1. rhombohedral Sc2Fe3Al (R-3m, rhombohedral): DFT (r2SCAN) ρ 5.14 g/cm³, E_compound − E_competing phases 14 meV/atom, E_coh per atom 4.53 eV atom⁻¹, electronic density of states at the Fermi level N(E_F) 0.61 per eV per atom